DFT results

formula	case	functional	remark	result
amorphous InGaO_x (In/Ga = 1/2)	Ga atom (bonded to 5 O; 2.46 Å from the defect) at interstitial H (charge -1; as H on metal; nearest metals Ga at 1.7 Å, In at 2.1 Å, Ga at 2.5 Å, Ga at 3.1 Å and Ga at 3.4 Å)	HSE06 on r²SCAN geometries	such values missed their lab check; a learned potential made the glass; usually not the lowest form at this charge	quadrupole coupling C_Q of ⁷¹Ga 23.1 MHz
amorphous Ga-Zn oxide (Ga:Zn = 1:2)	Ga atom (bonded to 4 O; 2.62 Å from the defect) at interstitial H (charge +1; as a hydroxyl; nearest metals Zn at 2.4 Å, Zn at 2.4 Å, Zn at 2.4 Å, Ga at 2.6 Å and Zn at 2.8 Å)	HSE06 on r²SCAN geometries	such values missed their lab check; a learned potential made the glass; includes a lasting rearrangement of the glass	quadrupole coupling C_Q of ⁷¹Ga 10.5 MHz
amorphous In-Ga-Zn oxide (In:Ga:Zn = 2:3:1)	Ga atom (bonded to 4 O; 3.25 Å from the defect) at an O vacancy with one H 6.0 Å away (charge -1; as H on metal; the missing O was bonded to 1 In and 2 Ga; the metals nearest to the vacant site are In at 2.0 Å, Zn at 2.3 Å, Ga at 2.5 Å, Ga at 3.0 Å and In at 3.1 Å)	LAK on r²SCAN geometries	such values missed their lab check; a learned potential made the glass; it may ionize in a larger cell; metals trap two of the electrons, and in HSE06 such forms are almost never as stable as charge +1	quadrupole coupling C_Q of ⁷¹Ga -13.9 MHz
amorphous InGaO_x (In/Ga = 1/5)	Ga atom (bonded to 5 O; to 4 O without the defect; 3.56 Å from the defect) at an O vacancy (charge +2; the missing O was bonded to 1 In and 2 Ga; nearest metals In at 2.3 Å, Ga at 2.5 Å, Ga at 2.9 Å, Ga at 3.1 Å and Ga at 3.3 Å)	LAK on r²SCAN geometries	such values missed their lab check; a learned potential made the glass; includes a lasting rearrangement of the glass	quadrupole coupling C_Q of ⁷¹Ga 17.7 MHz
a-InGaZnO (In:Ga:Zn = 2:1:3)	Ga atom (bonded to 4 O; to 5 O without the defect; 2.61 Å from the defect) at interstitial H (charge -1; as a hydroxyl; nearest metals Zn at 2.4 Å, Ga at 2.5 Å, Ga at 2.5 Å, Ga at 2.6 Å and Zn at 3.3 Å)	LAK on r²SCAN geometries	such values missed their lab check; a learned potential made the glass; metals trap two of the electrons, and in HSE06 such forms are almost never as stable as charge +1; includes a lasting rearrangement of the glass	quadrupole coupling C_Q of ⁷¹Ga -11.4 MHz
glassy InGaZnO₄	Ga atom (with a share of the trapped electrons; neighbours O at 1.83, 1.86 and 1.87 Å; nearest metal In at 2.75 Å; 1.43 Å from the defect) at an O vacancy with one H 4.0 Å away (charge -1; as H on metal; the missing O was bonded to 1 In, 1 Ga and 1 Zn; the metals nearest to the vacant site are Ga at 1.4 Å, In at 1.7 Å, Zn at 2.2 Å, Zn at 3.3 Å and In at 3.5 Å)	DFT (r2SCAN)	such values missed their lab check; a learned potential made the glass; metals trap two of the electrons, and in HSE06 such forms are almost never as stable as charge +1	quadrupole coupling C_Q of ⁷¹Ga -11.9 MHz; field-gradient asymmetry η 0.41
amorphous In-Ga-Zn oxide (In:Ga:Zn = 3:2:1)	Ga atom (with a share of the trapped electrons; neighbours O at 1.90, 1.94, 1.96 and 2.14 Å; nearest metal In at 2.60 Å; 2.17 Å from the defect) at an O vacancy with one H 2.3 Å away (charge -1; as H on metal; the missing O was bonded to 2 In and 2 Ga; the metals nearest to the vacant site are In at 1.8 Å, Ga at 2.2 Å, In at 2.4 Å, Ga at 2.4 Å and In at 2.8 Å)	HSE06 on r²SCAN geometries	such values missed their lab check; a learned potential made the glass; metals trap two of the electrons, and in HSE06 such forms are almost never as stable as charge +1; the sign means little, as η is near 1	quadrupole coupling C_Q of ⁷¹Ga -16.4 MHz; field-gradient asymmetry η 0.94
amorphous Ga-Zn oxide (Ga:Zn = 1:1)	Ga atom (bonded to 4 O; 3.94 Å from the defect) at an O vacancy holding one H (charge +1; as H on metal; the missing O was bonded to 1 Ga and 3 Zn; nearest metals Zn at 1.9 Å, Zn at 1.9 Å, Ga at 2.0 Å, Zn at 2.4 Å and Zn at 3.7 Å)	DFT (r2SCAN)	such values missed their lab check; a learned potential made the glass	quadrupole coupling C_Q of ⁷¹Ga -17.1 MHz; field-gradient asymmetry η 0.89
amorphous GaZnO_x (Ga/Zn = 2/1)	Ga atom (bonded to 4 O; to 5 O without the defect; 1.96 Å from the defect) at an O vacancy (charge 0; the missing O was bonded to 3 Ga; nearest metals Ga at 1.4 Å, Ga at 1.6 Å, Ga at 2.0 Å, Zn at 3.4 Å and Ga at 3.5 Å)	LAK on r²SCAN geometries	such values missed their lab check; a learned potential made the glass	quadrupole coupling C_Q of ⁷¹Ga 37.4 MHz
amorphous In-Ga-Zn oxide (In:Ga:Zn = 1:3:2)	Ga atom (bonded to 4 O; 3.42 Å from the defect) at interstitial H (charge -1; as a hydroxyl; nearest metals Ga at 2.4 Å, Ga at 2.7 Å, Ga at 2.7 Å, Zn at 2.7 Å and Zn at 2.7 Å)	DFT (r2SCAN)	such values missed their lab check; a learned potential made the glass; metals trap two of the electrons, and in HSE06 such forms are almost never as stable as charge +1; includes a lasting rearrangement of the glass; the sign means little, as η is near 1	quadrupole coupling C_Q of ⁷¹Ga -8.9 MHz; field-gradient asymmetry η 0.91
glassy Ga₂O₃	Ga atom (bonded to 4 O; 2.42 Å from the defect) at interstitial H (charge -1; as a hydroxyl; nearest metals Ga at 2.4 Å, Ga at 2.4 Å, Ga at 2.5 Å, Ga at 3.0 Å and Ga at 3.2 Å)	LAK on r²SCAN geometries	such values missed their lab check; a learned potential made the glass; metals trap two of the electrons	quadrupole coupling C_Q of ⁷¹Ga 19.0 MHz
amorphous Ga-Zn oxide (Ga:Zn = 5:1)	Ga atom (neighbours O at 1.84, 1.84 and 1.87 Å; H at 1.55 Å; nearest metal Ga at 2.78 Å; 1.55 Å from the defect) at an O vacancy holding two H (charge 0; as two H on metals; the missing O was bonded to 3 Ga; nearest metals Ga at 1.7 Å, Ga at 1.9 Å, Ga at 2.3 Å, Ga at 3.3 Å and Ga at 3.4 Å)	LAK on r²SCAN geometries	such values missed their lab check; a learned potential made the glass	quadrupole coupling C_Q of ⁷¹Ga -27.3 MHz; field-gradient asymmetry η 0.71
amorphous In-Ga-Zn oxide (In:Ga:Zn = 1:2:1)	Ga atom (bonded to 4 O; 2.75 Å from the defect) at interstitial H (charge -1; as H on metal; nearest metals Ga at 1.6 Å, Zn at 2.6 Å, Ga at 2.8 Å, Zn at 2.9 Å and In at 3.0 Å)	HSE06 on r²SCAN geometries	such values missed their lab check; a learned potential made the glass; usually not the lowest form at this charge; includes a lasting rearrangement of the glass; the sign means little, as η is near 1	quadrupole coupling C_Q of ⁷¹Ga 20.0 MHz
amorphous In-Ga-Zn oxide (In:Ga:Zn = 4:1:1)	Ga atom (bonded to 4 O at 1.83 to 1.94 Å), defect-free, quenched sample 6	LAK on r²SCAN geometries	such values missed their lab check; a learned potential made the glass; the sign means little, as η is near 1	quadrupole coupling C_Q of ⁷¹Ga 16.9 MHz
amorphous InGaO_x (In/Ga = 1/1)	Ga atom (bonded to 5 O at 1.89 to 1.98 Å), quenched, defect-free, sample ID 7	r²SCAN with semicore states	such values missed their lab check; a learned potential made the glass	quadrupole coupling C_Q of ⁷¹Ga 25.8 MHz
a-InGaZnO (In:Ga:Zn = 1:4:1)	Ga atom (bonded to 4 O; 2.48 Å from the defect) at an O vacancy holding one H (charge +1; as H on metal; the missing O was bonded to 3 Ga; nearest metals Ga at 1.8 Å, Ga at 2.0 Å, Ga at 2.5 Å, Ga at 3.4 Å and In at 3.6 Å)	HSE06 on r²SCAN geometries	such values missed their lab check; a learned potential made the glass	quadrupole coupling C_Q of ⁷¹Ga 23.6 MHz
amorphous InGaO_x (In/Ga = 2/1)	Ga atom (bonded to 5 O; 2.91 Å from the defect) at an O vacancy holding one H (charge -1; as H on metal; the missing O was bonded to 2 In and 2 Ga; nearest metals In at 1.6 Å, In at 2.0 Å, Ga at 2.2 Å, Ga at 3.0 Å and Ga at 3.3 Å)	DFT (r2SCAN)	such values missed their lab check; a learned potential made the glass; it may ionize in a larger cell; metals trap two of the electrons, and in HSE06 such forms are almost never as stable as charge +1; includes a lasting rearrangement of the glass	quadrupole coupling C_Q of ⁷¹Ga -19.8 MHz; field-gradient asymmetry η 0.54
a-InGaZnO (In:Ga:Zn = 3:1:2)	Ga atom (bonded to 4 O; 2.90 Å from the defect) at an O vacancy holding two H (charge 0; as two H on metals; the missing O was bonded to 1 In and 2 Zn; nearest metals Zn at 2.0 Å, In at 2.0 Å, Zn at 2.3 Å, In at 3.2 Å and Ga at 3.5 Å)	DFT (r2SCAN)	such values missed their lab check; a learned potential made the glass	quadrupole coupling C_Q of ⁷¹Ga 12.0 MHz; field-gradient asymmetry η 0.20
a-InGaZnO (In:Ga:Zn = 2:1:2)	Ga atom (bonded to 4 O at 1.83 to 1.87 Å), quenched, defect-free, sample ID 7	LAK on r²SCAN geometries	such values missed their lab check; a learned potential made the glass	quadrupole coupling C_Q of ⁷¹Ga -10.2 MHz